DFT results

Within PBE0-D4//rev-vdW-DF2, the sublimation Zr2(NMe2)6I2(s) → Zr2(NMe2)6I2(g) (P-1 phase, molecular solid, 2 formula units in each primitive cell) (remark: the same calculation in rev-vdW-DF2 missed its lab check on differences between like compounds) is found to have a static energy of sublimation ΔE_sub, phonons and molecular vibrations excluded of 137.6 kJ/mol, a Δ_subH at 298 K (approximated by static Δ_subE − 2RT) of 132.6 kJ/mol and a D4 term of the sublimation energy excluding zero-point and thermal effects of 138.5 kJ/mol.
solid Si2H6O (SMILES [SiH3]O[SiH3]) (molecular crystal structure, sp. gr. P212121, primitive cell containing 4 f.u.) was studied in r²SCAN-D4//rev-vdW-DF2 (remark: the same calculation in rev-vdW-DF2 missed its lab check on differences between like compounds), where its static energy of sublimation ΔE_sub, phonons and molecular vibrations excluded equals 42.2 kJ/mol, its enthalpy of sublimation at 298 K equals 36.3 kJ/mol and its D4 term of the sublimation energy excluding zero-point and thermal effects equals 22.9 kJ/mol.
solid Fe(tmeda)(hfac)2 (P21/c phase, molecular solid, 4 formula units in each primitive cell) was studied in r²SCAN+rVV10//rev-vdW-DF2 (remark: the same calculation in rev-vdW-DF2 missed its lab check on differences between like compounds), where its static energy of sublimation ΔE_sub, phonons and molecular vibrations excluded equals 153.1 kJ/mol and its Δ_subH at 298 K (approximated by static Δ_subE − 2RT) equals 148.1 kJ/mol.
Within rev-vdW-DF2, solid C16H41N3Si3 (SMILES CC(C)N=C(N(C(C)C)[Si](C)(C)C)N([Si](C)(C)C)[Si](C)(C)C) (molecular crystal, space group P-1, 2 formula units per primitive cell) (remark: this method missed its lab check on differences between like compounds; this functional's sublimation energies depend on the pseudopotentials) is found to have a static energy of sublimation ΔE_sub, phonons and molecular vibrations excluded of 116.2 kJ/mol, a Δ_subH at 298 K (approximated by static Δ_subE − 2RT) of 111.2 kJ/mol, an energy required to separate the crystal into isolated molecules frozen at their crystal geometry of 120.7 kJ/mol and a molecular relaxation energy (gas-phase minimum minus isolated molecule at its crystal geometry) of -4.6 kJ/mol.
solid C16H48O2Si8 (SMILES C[Si](C)(C)O[Si]1(C)[Si](C)(C)[Si](C)(C)[Si](C)(O[Si](C)(C)C)[Si](C)(C)[Si]1(C)C) (P21/c phase, molecular solid, 2 formula units in each primitive cell) was studied in PBE0-D4//rev-vdW-DF2 (remark: the same calculation in rev-vdW-DF2 missed its lab check on differences between like compounds), where its static energy of sublimation ΔE_sub, phonons and molecular vibrations excluded equals 118.0 kJ/mol, its Δ_subH at 298 K (approximated by static Δ_subE − 2RT) equals 113.1 kJ/mol and its D4 term of the sublimation energy excluding zero-point and thermal effects equals 144.3 kJ/mol.
solid Al(C11H20N2)(Me)3 (C11H20N2 has SMILES CC(C)(C)n1[c-][n+](C(C)(C)C)cc1) (P21/c phase, molecular solid, 4 formula units in each primitive cell) was studied in r²SCAN-D4//rev-vdW-DF2 (remark: the same calculation in rev-vdW-DF2 missed its lab check on differences between like compounds), where its static energy of sublimation ΔE_sub, phonons and molecular vibrations excluded equals 111.6 kJ/mol, its Δ_subH at 298 K (approximated by static Δ_subE − 2RT) equals 106.7 kJ/mol and its D4 term of the sublimation energy excluding zero-point and thermal effects equals 66.8 kJ/mol.
Within r²SCAN-D4//rev-vdW-DF2, solid Sc(C5Me5)2(CH2SiMe3) (CH2SiMe3 has SMILES C[Si](C)(C)[CH2-]) (P21/c phase, molecular solid, 4 formula units in each primitive cell) (remark: the same calculation in rev-vdW-DF2 missed its lab check on differences between like compounds) is found to have a static energy of sublimation ΔE_sub, phonons and molecular vibrations excluded of 123.5 kJ/mol, a Δ_subH at 298 K (approximated by static Δ_subE − 2RT) of 118.6 kJ/mol and a D4 term of the sublimation energy excluding zero-point and thermal effects of 85.7 kJ/mol.
Within r²SCAN-D4//rev-vdW-DF2, solid Mo(C5H4tBu)2Cl2 (molecular crystal, space group P21) (remark: the same calculation in rev-vdW-DF2 missed its lab check on differences between like compounds) is found to have a static energy of sublimation ΔE_sub, phonons and molecular vibrations excluded of 146.2 kJ/mol, an enthalpy of sublimation at 298 K of 140.4 kJ/mol and a D4 term of the sublimation energy excluding zero-point and thermal effects of 77.4 kJ/mol.
solid Nb(C9H20N3)(NMe2)4 (C9H20N3 has SMILES CCN=C([N-]C(C)(C)C)N(C)C) (molecular solid in P21/c, primitive cell of 4 formula units, assumed to pack like the corresponding tantalum compound) was studied in r²SCAN-D4//rev-vdW-DF2 (remark: the same calculation in rev-vdW-DF2 missed its lab check on differences between like compounds), where its static energy of sublimation ΔE_sub, phonons and molecular vibrations excluded equals 109.3 kJ/mol, its enthalpy of sublimation at 298 K equals 106.6 kJ/mol and its D4 term of the sublimation energy excluding zero-point and thermal effects equals 77.7 kJ/mol.
the sublimation Cu2(C10H21N2)2(s) → Cu2(C10H21N2)2(g) (C10H21N2 has SMILES CCC(C)N=C(C)[N-]C(C)CC) (molecular crystal, C2/c, Z = 2 (primitive cell), ordered model of the disordered structure) was studied in PBE0-D4//rev-vdW-DF2 (remark: the same calculation in rev-vdW-DF2 missed its lab check on differences between like compounds; the crystal's structure is less sure, from a coarse mesh), where its static energy of sublimation ΔE_sub, phonons and molecular vibrations excluded equals 115.8 kJ/mol, its enthalpy of sublimation at 298 K equals 115.2 kJ/mol and its D4 term of the sublimation energy excluding zero-point and thermal effects equals 148.2 kJ/mol.
Co(SiF3)(CO)4(s) (molecular crystal, space group Cmce, 4 formula units per primitive cell) was studied in r²SCAN+rVV10//rev-vdW-DF2 (remark: the same calculation in rev-vdW-DF2 missed its lab check on differences between like compounds), where its static energy of sublimation ΔE_sub, phonons and molecular vibrations excluded equals 73.9 kJ/mol and its enthalpy of sublimation at 298 K equals 69.1 kJ/mol.
Within rev-vdW-DF2, solid Pd(C8H8F6NO2)2 (C8H8F6NO2 has SMILES COCCN=C(C=C([O-])C(F)(F)F)C(F)(F)F) (molecular crystal, P-1, Z = 2 (primitive cell), ordered model of the disordered structure) (remark: this method missed its lab check on differences between like compounds; this functional's sublimation energies depend on the pseudopotentials) is found to have a static energy of sublimation ΔE_sub, phonons and molecular vibrations excluded of 139.7 kJ/mol, a Δ_subH at 298 K (approximated by static Δ_subE − 2RT) of 134.7 kJ/mol, an energy required to separate the crystal into isolated molecules frozen at their crystal geometry of 150.1 kJ/mol and a molecular relaxation energy (gas-phase minimum minus isolated molecule at its crystal geometry) of -10.4 kJ/mol.